Q: What does r²SCAN+D3(BJ) give for AgLiCl2 (R-3m)?
A: The hole mass (harmonic mean over directions) is 1.012 m_e.

Task: estimate the rSCAN result for ordered MoS0.5SeTe0.5 (P3m1).
Answer: hole mass (harmonic mean over directions) 0.958 m_e

Task: estimate the LAK result for In3Y3Sc2O12 (R3) (remark: doubtful).
Answer: hole mass (harmonic mean over directions) 2.857 m_e

Task: estimate the WC result for Be3Cd3SSe5 (P3m1).
Answer: hole mass (harmonic mean over directions) 0.420 m_e

Task: estimate the PBE+D3(BJ) result for CuAu-ordered Ga0.5Al0.5As (-1.5% uniaxial strain parallel to [100]).
Answer: hole mass (harmonic mean over directions) 0.176 m_e

Q: What does GGA-PBEsol give for CsTlF3 (Fm-3m)?
A: The hole mass (harmonic mean over directions) is 0.917 m_e.

Q: What does GGA-PBE give for InGaAl2O6 (Cm)?
A: The hole mass (harmonic mean over directions) is 4.840 m_e.

Task: estimate the DFT-LDA result for Ga2AlScO6 (R3).
Answer: hole mass (harmonic mean over directions) 2.038 m_e

Task: estimate the PBE+D3(BJ) result for AlGa2PAs2 (C2).
Answer: hole mass (harmonic mean over directions) 0.183 m_e

Q: What does DFT-LDA give for PtSnS4 (C2/m) ((100) plane strained biaxially by -1%)?
A: The hole mass (harmonic mean over directions) is 0.488 m_e, the energy relative to the unstrained cell is 2.145 meV/atom and the mean in-plane stress, positive in tension is -1.778 GPa.

Task: estimate the r²SCAN result for ZnBe5Hg3Cd3S12 (P31m) (-4.5% (0001) biaxial strain, out-of-plane dimension fixed).
Answer: hole mass (harmonic mean over directions) 0.473 m_e, energy relative to the unstrained cell 40.15 meV/atom and mean in-plane stress, positive in tension -7.597 GPa

Q: What does DFT-LDA give for ordered Sn0.5Si0.5C (P-6m2) (remark: doubtful)?
A: The hole mass (harmonic mean over directions) is 0.571 m_e.

Q: What does PW91 give for pyrargyrite (Ag3SbS3) (R3c) (at 2 GPa)?
A: The hole mass (harmonic mean over directions) is 0.459 m_e.

Q: What does DFT-LDA give for vacancy-ordered double perovskite Cs2TeCl6 (Fm-3m)?
A: The hole mass (harmonic mean over directions) is 2.554 m_e.

Task: estimate the GGA-PBEsol result for Ge2ZrSnO6 (R3m).
Answer: hole mass (harmonic mean over directions) 2.001 m_e

Q: What does GGA-PBE give for TaBiSn2O6 (Pmm2)?
A: The hole mass (harmonic mean over directions) is 1.368 m_e.